First-principles data

We ran HISS on a Si dangling bond (backed by two Si and one O) with added SH near the interface of HfO2 on Si(001) (0.5 Å inside the Si from interface 1, where its top (001) surface meets HfO2) (remark: one site in one model; the site was built around H, so may be tight; a lower structure may be missing; the passivant also bonds to other atoms; not checked against measurements) and found that its free-radical SH binding energy (positive for binding), total charge 0 unchanged is 2.99 eV, its binding energy (positive if bound) relative to a free SH radical (Fermi level at the VBM of Si) is 2.56 eV, its binding energy (positive if bound) relative to a free SH radical (Fermi level at mid-gap of Si) is 2.99 eV and its binding energy (positive if bound) relative to a free SH radical (Fermi level at the CBM of Si) is 2.94 eV.
We ran r2SCAN on a Si dangling bond (backed by two O and one Si) with added SH near the interface of SiO2 on Si(110) (1.4 angstroms inside the SiO2 (amorphous) from interface 1) (remark: one site in one model; the site was built around H, so may be tight; a lower structure may be missing; not checked against measurements) and found that its free-radical SH binding energy (positive for binding), total charge 0 unchanged is 3.11 eV, its binding energy (positive if bound) relative to a free SH radical (Fermi level at the VBM of Si) is 2.82 eV, its binding energy (positive if bound) relative to a free SH radical (Fermi level at mid-gap of Si) is 3.11 eV and its binding energy (positive if bound) relative to a free SH radical (Fermi level at the CBM of Si) is 3.11 eV.
When an O vacancy decorated with SH near the interface of amorphous HfO2 on amorphous In2O3 (0.6 angstroms inside the In2O3 (amorphous) from interface 1) is calculated with HISS (remark: one site in one model; a lower structure may be missing; the passivant doesn't stay bonded at the defect; not checked against measurements), the free-radical SH binding energy (positive for binding), total charge +2 unchanged is 0.90 eV.
We ran r2SCAN on an O vacancy decorated with SH near the interface of amorphous Al2O3 on amorphous InGaZnO4 (0.2 angstroms inside the InGaZnO4 (amorphous) from interface 1) (remark: one site in one model; a lower structure may be missing; the passivant doesn't stay bonded at the defect; not checked against measurements) and found that its free-radical SH binding energy (positive for binding), total charge +2 unchanged is 1.52 eV, its binding energy with respect to a gas-phase SH radical (positive when bound) for EF at the valence band edge of amorphous InGaZnO4 is 3.08 eV, its energy required to remove the bound SH as a free radical with the electron chemical potential at mid-gap of amorphous InGaZnO4 is 2.33 eV and its SH binding energy Eb (vs. free radical, EF at the a-InGaZnO4 CBM, positive = bound) is 2.40 eV.
We ran HSE06 on a Si dangling bond (backed by three C) with added SH near the interface of SiO2 on the polar faces of 4H-SiC (0.8 Å into the 4H-SiC from interface 1, the Si face, (0001), of 4H-SiC against SiO2) (remark: one site in one model; the site was built around H, so may be tight; a lower structure may be missing; not checked against measurements) and found that its free-radical SH binding energy (positive for binding), total charge +1 unchanged is 0.19 eV and its binding energy (positive if bound) relative to a free SH radical (Fermi level at the VBM of 4H-SiC) is 0.19 eV.
We ran HSE06 on a V_O–SH complex near the a-SiO2/a-InGaZnO4 interface (model 2) (0.5 angstroms inside the InGaZnO4 (amorphous) from interface 1) (remark: one site in one model; includes a wider rearrangement of the stack; a lower structure may be missing; the passivant doesn't stay bonded at the defect; not checked against measurements) and found that its binding energy with respect to a gas-phase SH radical (positive when bound) for EF at the valence band edge of amorphous InGaZnO4 is 1.37 eV, its energy required to remove the bound SH as a free radical with the electron chemical potential at mid-gap of amorphous InGaZnO4 is 2.69 eV and its SH binding energy Eb (vs. free radical, EF at the a-InGaZnO4 CBM, positive = bound) is 4.00 eV.